Simulation summary

[PBEsol + Landauer transport] Σ83 (119)[1-10] symmetric tilt grain boundary in fluorite NiSi2 (remark: the same calculation in r2SCAN missed its lab check on pure metals' clean boundaries): areal resistance = 3.55 fΩ m², mean electron reflectance = 66.2 %, specific Landauer conductance (per unit area) = 0.1863 ×10¹⁵ S/m²
[PBEsol + Landauer transport] hcp Ru(0001) / Al3-terminated C15 Al2Ca(111) junction, listed from the bottom up, matched at 4:1 surface cells, strained by up to 2.2%, close-packed rows parallel (remark: the same calculation in r2SCAN missed its lab check on sharp joins of pure metals; an idealized interface): areal resistance = 1.95 fΩ m², R̄ (incident from bottom Ru) = 80.2 %, ⟨R⟩ from the top Al₂Ca side = 47.9 %, specific Landauer conductance (per unit area) = 0.3278 ×10¹⁵ S/m²
[LAK + Landauer transport] [12̄10] symmetric tilt grain boundary with boundary plane (202̄3) in hcp Zr (remark: the same calculation in r2SCAN missed its lab check): areal resistance = 2.41 fΩ m², mean electron reflectance = 55.1 %, specific Landauer conductance (per unit area) = 0.2284 ×10¹⁵ S/m²
[r²SCAN + Landauer transport] about 10 Å of melt-quenched Ta₃SiN₂ sandwiched between fcc Rh(111) contacts, mean of 3 small samples, listed from the bottom up, close-packed rows parallel, the two leads aligned (remark: this method missed its lab check on sharp joins of pure metals; a learned potential made the glass): areal resistance = 3.60 fΩ m²
[r²SCAN + Landauer transport] L12 Al3Sc(111) / 7 atomic planes of N-terminated rock-salt TaN(111) / L12 Al3Sc(111) junction, listed from the bottom up, matched at 4:13:4 surface cells, strained by up to 2.1%, each crystal's close-packed rows turned from the last one's by 14° then 14°, the two leads aligned (remark: this method missed its lab check on sharp joins of pure metals; an idealized interface): areal resistance = 11.0 fΩ m², mean electron reflectance = 85.5 %, specific Landauer conductance (per unit area) = 0.07791 ×10¹⁵ S/m²
[LAK + Landauer transport] Σ53 (720)[001] symmetric tilt grain boundary in fcc Cu (remark: the same calculation in r2SCAN missed its lab check): areal resistance = 0.143 fΩ m², mean electron reflectance = 14.0 %, specific Landauer conductance (per unit area) = 0.9770 ×10¹⁵ S/m²
[LAK + Landauer transport] Σ27 (552)[1-10] symmetric tilt grain boundary in fcc Al (remark: the same calculation in r2SCAN missed its lab check): areal resistance = 0.455 fΩ m², mean electron reflectance = 38.1 %, specific Landauer conductance (per unit area) = 0.8358 ×10¹⁵ S/m²
[LAK + Landauer transport] junction of one Al-terminated and one Al₂-terminated θ-CuAl₂(110) electrode separated by a layer of F with an areal density of 11.5 atoms nm⁻², listed from the bottom up, close-packed rows parallel (remark: the same calculation in r2SCAN missed its lab check on sharp joins of pure metals; an idealized interface; may not be converged; a lower structure may exist): areal resistance = 10.9 fΩ m², mean electron reflectance = 90.6 %, specific Landauer conductance (per unit area) = 0.08314 ×10¹⁵ S/m²